First-principles data

With r²SCAN ΔSCF on r²SCAN+rVV10 geometries, we obtain for an S atom (bonded to H and C, and to Ta of the surface) of intact adsorbed MeSH on uncovered, distorted (100) face of TaN in its cubic phase (coverage 0.65 per nm²) (remark: its lab check passed, but had no case like this; the thin slab distorts; the surface is metastable, as it has a lower form; the slab is probably too thin, so it may be 0.4 eV off) a binding energy of the S 2p3/2 photoemission line (zero at the Fermi level, calibrated using one measured line) of 164.41 eV. With HSE06 ΔSCF on r²SCAN+rVV10 geometries, we obtain for an S atom (in SH; bonded to H, and to Al of the surface; accepting an H bond from O) of reacted H2S (split into SH (on Al) and H (on O)) on clean α-Al2O3(1-102) surface (coverage 0.82 per nm²) (remark: its lab check passed, but had no case like this; other products may be lower) a S 2p3/2 core-level binding energy (CLBE, from the surface's pre-adsorption vacuum level, aligned to one measured peak) of 167.01 eV. Calculations on an S atom (bonded to H and C, and to Ti of the surface; donating an H bond to O) of intact adsorbed BuSH on clean anatase TiO2(101) surface (coverage 0.86 per nm²) with HSE06 ΔSCF on r²SCAN+rVV10 geometries (remark: its lab check passed, but had no case like this) yield a S 2p3/2 core-level binding energy (CLBE, from the surface's pre-adsorption vacuum level, aligned to one measured peak) of 168.97 eV. Calculations on an S atom (in SH; bonded to H, and to Ge of the surface) of the adsorbed product of the step H2S → SH* + H* (H2S dissociates at a bond to H) on bare (100)-oriented germanium surface with asymmetric dimers in a primitive (2×2) pattern (coverage 0.78 per nm²) with r²SCAN ΔSCF on r²SCAN+rVV10 geometries (remark: its lab check passed, but had no case like this; the product may have lower forms) yield a S 2p3/2 core-level binding energy (CLBE, from the surface's pre-adsorption vacuum level, aligned to one measured peak) of 166.76 eV.